DFT results

When Co8 N1 in Fm-3m (with the lattice vectors of Mn8N) is calculated with optB86b-vdW, the density of states N(E) averaged over approximately E_F ± 0.2 eV is 1.253 states/eV per atom, the spin polarization P close to the Fermi level is -76.44 % and the largest atomic spin magnetic moment is 1.974 μB.
We ran WC on Ag1 Ni1 in Pm-3m and found that its density of states N(E) averaged over approximately E_F ± 0.2 eV is 1.694 states/eV per atom, its average Fermi velocity is 1.892 10⁵ m/s, its spin polarization P close to the Fermi level is -49.52 % and its largest atomic spin magnetic moment is 0.197 μB.
When Mg1 Ni3 Sc4 in Im-3m is calculated with r2SCAN, the formation energy per atom is -0.28 eV/atom.
We ran SevenNet-0 (machine-learned potential) on Au2 Cu1 Pd5 in I4/mmm and found that its average volume per atom is 15.7 A^3/atom.
We ran HSE06 on C1 Mg1 N2 in P63/mmc (sheared by +0.75% between the [1-100] and [11-20] axes) and found that its calculated energy band gap is 4.92 eV.
We ran rev-vdW-DF2 on Ca2 Ga1 Ir1 Ru1 Si1 in Pmm2 (sheared by +6.75% between the [010] and [100] axes) (remark: doubtful: the cell isn't fully relaxed) and found that its calculated energy band gap is 0.00 eV.
When Co2 Li1 Si1 in Fm-3m (with the lattice vectors of LiRh2Si) is calculated with PBEsol, the density of states N(E) averaged over approximately E_F ± 0.2 eV is 0.811 states/eV per atom, the average Fermi velocity is 3.017 10⁵ m/s and the largest atomic spin magnetic moment is 0.000 μB.
When Ba2 O6 Sc1 Ti1 in Fm-3m is calculated with OFR2, the density of states N(E) averaged over approximately E_F ± 0.2 eV is 0.676 states/eV per atom.
When Zn2Sc6O in Fm-3m is calculated with r2SCAN, the average volume per atom is 18.6 A^3/atom.
We ran TASK on Br1 Ga1 O4 Sb2 in P4/mmm and found that its electron effective mass is 0.29 m0.
When Cu3 Rb1 S2 in C2/m is calculated with PET-OMat-S (machine-learned potential), the softest optical mode frequency at q = 0 (negative if unstable) is 47.97 cm⁻¹.
We ran r2SCAN on In1 Pt2 Si2 in C2/m and found that its density of states N(E) averaged over approximately E_F ± 0.2 eV is 0.232 states/eV per atom.
When Ca1 Cl1 N1 Sr1 in P-3m1 is calculated with PET-OMat-S (machine-learned potential), the elastic stiffness constant C44 is 29.69 GPa, the Hill-averaged Poisson ratio is 0.215, the longitudinal acoustic velocity (polycrystalline average) is 5.295 km/s, the transverse wave speed c_T in a polycrystalline solid is 3.192 km/s and the θ_D from elastic constants is 378.3 K.
We ran SOGGA11 on Ca3In2As4 in C2/m and found that its hole effective mass (harmonic mean over directions) is 0.305 m0.
Experimentally, unstrained GeO2 (rutile, P42/mnm) has an optical gap of 5.35 eV (direct-allowed transition). When argutite (GeO2) (sheared by +4.5% between the [001] and [110] axes) is calculated with vdW-DF-C09, the calculated energy band gap is 0.82 eV.
We ran LDA (VWN) on Nb1 W1 in Fd-3m and found that its density of states N(E) averaged over approximately E_F ± 0.2 eV is 0.669 states/eV per atom and its average Fermi velocity is 7.116 10⁵ m/s.
When Al3 As1 In1 P3 in Pmm2 is calculated with PBEsol+D3(BJ), the calculated E_g (direct) is 1.436 eV.
We ran optB88-vdW on Mo3 Ru1 in P2/m and found that its density of states N(E) averaged over approximately E_F ± 0.2 eV is 0.991 states/eV per atom and its average Fermi velocity is 4.337 10⁵ m/s.
When Co3 Cu1 Ni2 in P4/mmm is calculated with r2SCAN+rVV10, the average volume per atom is 10.7 A^3/atom.
When La2 Pt1 in I4/mcm is calculated with r2SCAN, the average volume per atom is 29.6 A^3/atom.
When Mo1 Pt6 Zn1 in P4/mmm is calculated with r2SCAN, the e-ph resistivity at 300 K (I ∥ ab) is 25.08 micro-ohm cm, the e-ph resistivity at 300 K (I ∥ c) is 61.51 micro-ohm cm, the EPC constant λ is 0.307 and the average distance an electron travels between collisions at 300 K is 5.739 nm.
When Al4 As2 N1 P1 in P-42m is calculated with LDA, the formation energy per atom is -0.63 eV/atom.
We ran r2SCAN on MgGeTe2 in R-3m and found that its hole effective mass (harmonic mean over directions) is 0.874 m0.
We ran HSE06 on Sr2HgO2Cl2 in C2/m and found that its calculated E_g (direct) is 5.373 eV.